Computed values

* nickel monoaluminide [Pm-3m, #221], Mg randomly substituted for Al, 11.8 per 100 lattice sites, or 24% of the Al sites: PBEsol typical spacing from one magnesium atom to the closest other magnesium atom 2.87 angstrom, typical nearest-neighbor distance from Mg to Al 2.87 angstrom, typical nearest-neighbor distance from Mg to Ni 2.52 angstrom, typical spacing from one aluminum atom to the closest other aluminum atom 2.87 angstrom, typical nearest-neighbor distance from Al to Ni 2.44 angstrom, typical spacing from one nickel atom to the closest other nickel atom 2.78 angstrom
* Al [Fm-3m], randomly placed Mg atoms on Al sites, 5.8 per 100 lattice sites: PBEsol typical spacing from one magnesium atom to the closest other magnesium atom 3.64 angstrom, typical nearest-neighbor distance from Mg to Al 2.86 angstrom, typical spacing from one aluminum atom to the closest other aluminum atom 2.82 angstrom